Calculated properties

Crystal & Symmetry & Case & Theory & Remark & Result \\
\hline
alpha-quartz SiO2 & P3221 & Ge on Si's site next to interstitial Li, charge 0, spin 1/2, about C1 symmetry, nucleus: O with 1 Si at 1.61 Å, 1 Li at 1.83 Å and 1 Ge at 2.01 Å, 2.01 Å from the atom with the most spin & DD-PBE0 on HSE06 geometries & this charge is never the stable one & isotropic ¹⁷O hyperfine coupling a -165 MHz; axial ¹⁷O hyperfine coupling b (A∥ = a + 2b) -32.1 MHz; quadrupole coupling eQVzz/h of ¹⁷O -3.56 MHz; net spin on the atom (in its Voronoi cell) 0.194 electrons \\
Y,H-codoped t-Hf$_{0.5}$Zr$_{0.5}$O$_2$ (P42/nmc) with 6.25% Y on the cation sublattice and 3.12% H on the anion sublattice & - & cell and ions relaxed to zero stress, single Hf$_{15}$Zr$_{15}$Y$_2$O$_{62}$H$_2$ SQS cell & r²SCAN+rVV10 & not checked against measurements & shortest edge of the pseudocubic cell 5.075 Å; middle edge of the pseudocubic cell 5.086 Å; longest edge of the pseudocubic cell 5.182 Å \\
interstitial H near the interface of GeO2 on Ge(111) & - & 1.5 Å into the amorphous GeO2 from interface 1, bonded to 1 O at charge +1, bonded to 1 O at charge -1 & hybrid DFT (HSE06) & one site in one model; the H stays a proton, with its electrons on the stack's own atoms; this method missed its lab check; includes rebonding & vertical level above valence band of Ge (charge 0 to +1) -0.02 eV; relaxation energy after the vertical transition (charge 0 to +1) 0.56 eV; mass-weighted displacement ΔQ between the charge states (+1/0) 13.8 amu^½ Å \\
gaseous Hf(iPr)(NMe2)3 & - & name: tris(dimethylamido)(isopropyl)hafnium & binary-encounter-Bethe (BEB) theory on G0W0 levels//ωB97X-D3(BJ) & not checked against measurements & total electron-impact ionization cross section at 50 eV 39.4 Å²; total electron-impact ionization cross section at 70 eV 41.3 Å²; total electron-impact ionization cross section at 100 eV 39.9 Å²; total electron-impact ionization cross section at 200 eV 31.3 Å²; total electron-impact ionization cross section at 500 eV 18.2 Å²; total electron-impact ionization cross section at 1000 eV 11.0 Å² \\
AlN with 6.25% cation-site Zr doping compensated by 2.08% cation-site vacancies in the layered-hexagonal (h-BN-type) phase, layers held planar & - & epitaxially strained to the (0001) plane of the wurtzite phase at -3% biaxial strain, single Al$_{44}$Zr$_3$N$_{48}$ SQS & DFT (r2SCAN) & not checked against measurements & energy relative to the wurtzite film 551.4 meV per formula unit \\
RuCl4 adsorbed on Ru/Si-terminated CsCl-type RuSi(110) precovered with 7.2 CH3 per nm² & - & cell cross-section 0.97 nm^2 & r²SCAN+rVV10//rev-vdW-DF2 & the same calculation in rev-vdW-DF2 missed its lab check on clean surfaces; the surface itself rearranges; the layer rearranges into a higher form than its reference, and a lower one may exist; may be bound too weakly, as this method favours another spin & adsorption energy (negative if bound) -2.33 eV; change in adsorption energy from the clean surface (positive if weaker) 2.27 eV \\
hexagonal La$_2$O$_3$ & No. 164 & Hf$_{\mathrm{La}}$–Sr$_{\mathrm{La}}$ center, lowest-energy structure taken separately for each charge & DFT (r2SCAN) & depends on the cell's size; not checked against measurements & relaxation volume (charge -2, Fermi level at the valence band top) 4.3 Å³; relaxation volume (charge -2, Fermi level at the conduction band bottom) 3.7 Å³ \\
hydroxylated m-HfO$_2$($\bar{1}$11) (2.3 terminal OH and 2.3 μ-OH per nm²) & - & band of the O-H stretch of hydrogen-bonded OH bonded to two Hf (the higher in wavenumber of 2 such; one mode per cell) at the reacting site after the step O-H* + O-Hf(OH)3* → (O)2Hf(OH)2* + H2O (earlier: HfCl4 binds at O-H and loses Cl as HCl, then H2O replaces the grafted group's Cl with OH, releasing HCl (three times)), supercell cross-section 1.3 nm² & DFT (PBEsol) & not checked against measurements; the product may have lower forms & infrared intensity (per cell, field normal to the surface) 53 km/mol \\
dissociative electron capture by gaseous ScCl$_2$(NiPr$_2$) to give ScCl(NiPr$_2$) + Cl⁻ & - & - & ωB97M-V//ωB97X-D3(BJ) & not checked against measurements & thermochemical threshold energy at 0 K 1.78 eV \\
precursor complex in the gas-phase ligand metathesis of InH$_2$F with AlH$_3$ giving InH$_3$ and AlH$_2$F & - & S = 0 & PW6B95-D3(BJ)//ωB97X-D3(BJ) & not checked against measurements & enthalpy at 298 K relative to the separated reactants -95.2 kJ/mol \\
a-In-Zn-O (cation ratio In:Zn = 1:1) & - & Zn atom (bonded to 4 O; 3.52 Å from the defect) at an O vacancy (charge +2; the missing O was bonded to 1 In and 2 Zn; nearest metals Zn at 2.1 Å, Zn at 2.1 Å, In at 2.5 Å, In at 3.4 Å and Zn at 3.5 Å) & DFT (r2SCAN) & not checked against measurements; a learned potential made the glass; without the cell's charged background, about 0.2 eV higher per unit of positive charge; with the core hole its sign may differ & initial-state Zn 1s binding-energy shift (relative to its element's mean in the defect-free film) -0.10 eV; initial-state Zn 1s binding-energy shift (relative to the same atom without the defect) -0.28 eV \\
diamond cubic Si & - & Ca$_{\mathrm{i}}$ defect, charge 0, spin 1, about C3v symmetry, nucleus: Ca with 10 Si at 2.56 to 2.82 Å, part of the defect and with the most spin & hybrid DFT (HSE06) & probably depends on the cell's size; the isotropic part lacks core polarization & principal ⁴³Ca hyperfine value (smallest in size) 0.19 MHz; principal ⁴³Ca hyperfine value (middle in size) -0.29 MHz; principal ⁴³Ca hyperfine value (largest in size) -0.29 MHz \\
V_O with added H near the a-ZrO$_2$/a-Al$_2$O$_3$ interface & - & d$_{int}$ = 1.9 Å (in a-Al$_2$O$_3$, from interface #1) & hybrid DFT (HSE06) & one site in one model; one charge is only metastable; the passivant doesn't stay bonded at the defect; includes a wider rearrangement of the stack; this method missed its lab check & transition level above valence band of amorphous ZrO2 (+3/+2) 5.37 eV \\
HF$_2$⁻-induced cleavage of the Si-C bond of Si(OH)$_3$-CH$_2$F in water (cluster model of an as-deposited or plasma-treated low-k film) & - & 3 extra explicit H2O, [etchant] = 1 M, associative pathway & ωB97M-V/SMD//B3LYP-D4 & this method missed its lab check; B3LYP-D4 and ωB97M-V disagree, so the saddle may be misplaced & Gibbs energy barrier at 25 °C (largest rise from the reactants or any minimum reached first) 127.9 kJ/mol; log10 of the Eyring rate per bond in s⁻¹ (25 °C, 1 mol/L of etchant) -9.6; log10 of the second-order Eyring rate constant per bond in L mol⁻¹ s⁻¹ (25 °C, dilute limit) -9.6 \\
SiHCl$_3$* → SiCl$_3$* + H* on Br-precovered, Si-terminated tetragonal WSi$_2$(112) (6.4 Br/nm²) & - & cell cross-section 1.24 nm^2 & harmonic transition-state theory on RPBE//rev-vdW-DF2 & the surface itself rearranges; the layer has a lower arrangement that the search missed; the barrier may be too high, as the path starts above the reactants' lowest state; the layer rearranges into a higher form than its reference, and a lower one may exist; may be too fast, as any rise to the separated fragments isn't counted; the reactant is unbound in this method, so this means little & log10 of the forward rate constant in s⁻¹ (200 °C) -15.1; log10 of the forward rate constant in s⁻¹ (300 °C) -10.4; log10 of the forward rate constant in s⁻¹ (400 °C) -7.1 \\
ScBr$_3$(ads) on (Al,Sc)-terminated Al$_3$Sc(111) with C$_2$H$_5$(ads) already present at 5.2 nm⁻² & - & cell cross-section 1.16 nm^2 & RPBE//rev-vdW-DF2 & the same calculation in rev-vdW-DF2 missed its lab check on clean surfaces & adsorption energy (negative if bound) -0.31 eV \\
F on O's site in amorphous Ga-Zn oxide (Ga:Zn = 1:1) & - & at an O site originally bonded to Ga at 1.85 Å, Ga at 1.86 Å, Ga at 1.87 Å & DD-PBE0 & a learned potential made the glass; not checked against measurements; one site in one model & reaction energy of filling the O vacancy (negative if favourable) (from ½F2, charge 0 when empty and +1 when filled, Fermi level at the conduction band minimum) -3.19 eV; reaction energy of filling the O vacancy (negative if favourable) (from ½F2, charge +2 when empty and +1 when filled, Fermi level at the conduction band minimum) -6.08 eV \\
BiSbTe$_3$ & No. 10 & Au$_{\mathrm{Bi}}$ defect, ordered phase of the alloy & r²SCAN+rVV10 with HSE06 band edges & a further charge may be stable; this method missed its lab check & highest stable charge -1 e; lowest stable charge -2 e \\
4H-SiC & No. 186 & Al$_{\mathrm{C}}$ defect, 4H polytype, charge -1, on the C site with 4 Si at 1.89 Å, atom: Al with 4 Si at 2.17 to 2.18 Å, part of the defect & DFT (r2SCAN) & metastable, as the same atoms form a lower defect & Bader charge of Al (ground state) 1.90 e \\
clean wurtzite ZnO(10$\bar{1}$0) surface & - & reaction ZnEt* → Zn* + Et* (further dissociation; following ZnEt2 → ZnEt* + Et*; the grafted Zn is bonded to one O of the surface), periodic surface cell, 1.34 nm² & transition-state theory on r²SCAN+rVV10 & not checked against measurements; a lower path may exist & log10 of the rate constant of crossing the barrier in s⁻¹ (100 °C) -17.1; log10 of the rate constant of crossing the barrier in s⁻¹ (200 °C) -10.8; log10 of the rate constant of crossing the barrier in s⁻¹ (300 °C) -6.7; log10 of the rate constant of crossing the barrier in s⁻¹ (400 °C) -3.8 \\
V_O defect in amorphous Ga-Sn oxide, Ga/Sn = 1/1 & - & site mean, E$_F$ set to the CBM, μ = ½E(O$_2$) & DFT (r2SCAN) & a learned potential made the glass; not checked against measurements & formation energy (charge +2) 2.92 eV \\
a free-standing (011) film of 8 cation layers cut from polar orthorhombic (Pca21) ZrO2 & - & polar axis c, with 3 × (O replaced by 2 F) on each face per 38 Å² cell & r²SCAN on r²SCAN+rVV10 geometries & not checked against measurements; includes the effect of the field from its faces' net charge & excess energy per surface area (mean of both faces, relative to the crystal and free HF and H2O at 0 K) -0.970 J/m²; energy relative to the bulk monoclinic (P21/c) phase and free HF and H2O at 0 K -236.5 meV per cation \\
aqueous Sc(OH)F(H$_2$O)-NHSc(OH)$_2$(H$_2$O) + HF$_2$⁻ reaction (Sc–N cleavage, ScN cluster model) & - & with 3 extra explicit water molecules and 1 M etchant, route where the new group first attaches to the metal & ωB97M-V/SMD//B3LYP-D4 & this method missed its lab check; includes the metal's uptake of water; the metal may hold too few waters; forms with a further bridge, which can be much lower, were left out & electronic energy of the product complex relative to the separated reactants -289.6 kJ/mol \\
HN(CH$_3$)$_2$–NiSi(010) adsorption system (nickel/silicon surface termination, Miller indices in the b < a < c setting) & - & - & r²SCAN+rVV10//rev-vdW-DF2 & the same calculation in rev-vdW-DF2 missed its lab check on binding energies & harmonic free energy of adsorption at 10 Pa (200 °C) -0.35 eV; harmonic free energy of adsorption at 10 Pa (300 °C) -0.08 eV; harmonic free energy of adsorption at 10 Pa (400 °C) 0.17 eV \\
amorphous GeSe$_2$ network & - & reaction Ge-Se + H2 → Ge-H + H-Se of one molecule with one Ge-Se bond, product structure from scission of a representative 2.36 Å bond in a 102° Ge–Se–Ge bridge, target Ge originally bound to 4 Se, departing Se to 2 Ge & r²SCAN+rVV10 & a learned potential made the glass & distance from the attacked Ge to the leaving Se 3.20 Å; distance from the attacked Ge to the molecule's attacking H 1.53 Å; distance from the molecule's attacking H to the transferred H 2.43 Å; distance from the leaving Se to the transferred H 1.47 Å \\
GaN & P63mc & cleavage through a sheet of Al on Ga sites in the (10-10) plane, wurtzite structure, 1.51 Al per nm² or 1 per 4 primitive cells of the plane, neutral cell, cut between atomic planes 1.84 Å apart, with Ga and N outermost on both sides & r²SCAN+rVV10 on r²SCAN geometries & not checked against measurements & change in the relaxed work of separation per Al atom (its segregation energy from the crystal to the new surface, negative if it embrittles) -0.10 eV; relative change in the relaxed work of separation (from the pure crystal's) -0.6 %; relaxed work of separation (both faces together) 4.10 J/m² \\
layered hexagonal (held flat) ZnO with Ca on 8.33% of the cation sites & - & clamped to the wurtzite phase's (0001) plane at +3% biaxial strain, one quasi-random Zn44Ca4O48 cell & DFT (r2SCAN) & not checked against measurements & lattice constant a 3.380 Å; lattice constant c 4.659 Å \\
P/Nb(110) (single adatom) & - & - & r²SCAN+rVV10 & - & distance to the nearest Nb atom (at its lowest site) 2.41 Å; height above the clean surface's outermost atom (at its lowest site) 1.63 Å; Bader charge (at its lowest site) -1.12 e; magnitude of its Hirshfeld spin moment (at its lowest site) 0.00 μB \\
ScAl & No. 221 & He bound to the Sc vacancy, 8 Al and 6 Sc around the helium atom & DFT (r2SCAN) & not checked against measurements & binding energy of interstitial He to the vacancy (positive if they attract, without zero-point energy) 1.75 eV; binding energy of interstitial He to the vacancy (positive if they attract, with zero-point energy) 1.78 eV \\
the reaction chd* → cyclo[CH2CHCHCHCHCH]* + H* on Ru(0001) precovered with 2.9 tmm per nm² & - & 1.02 nm² cell, chd: 1,3-cyclohexadiene, tmm: trimethylenemethane & harmonic transition-state theory on rev-vdW-DF2 & this method missed its lab check on clean surfaces' barriers; may be too fast, as any rise to the separated fragments isn't counted & log10 of the forward rate constant in s⁻¹ (200 °C) 2.0; log10 of the forward rate constant in s⁻¹ (300 °C) 3.3; log10 of the forward rate constant in s⁻¹ (400 °C) 4.2; log10 of the reaction probability per collision from the gas (300 °C, if the layer doesn't block it) -9.5 \\
ZrSiO$_4$ & No. 141 & V$_{\mathrm{O}}$–V$_{\mathrm{O}}$ center, charge +1, spin 1/2, about C2v symmetry, nucleus: O with 1 Si at 1.63 Å and 2 Zr at 2.05 to 2.29 Å, 5.52 Å from the atom with the most spin, mean of 2 alike & r²SCAN on HSE06 geometries & in a test radical the isotropic part was over 25% off the all-electron value & isotropic ¹⁷O hyperfine coupling a -6.66 MHz; axial ¹⁷O hyperfine coupling b (A∥ = a + 2b) -0.56 MHz \\
clean Ir(111) & - & Cl atom (bonded to W, and to Ir of the surface; Cl-W 2.40 Å, Cl-surface Ir 2.40 Å; one of 2 alike) of intact adsorbed WCl5, adsorption density 0.98 nm⁻² & PBEsol ΔSCF on r²SCAN+rVV10 geometries & not checked against measurements & core-level Cl 2p3/2 binding-energy shift (relative to Cl bonded to H in gaseous HCl, after adding the adsorbate-free surface's work function) -3.09 eV \\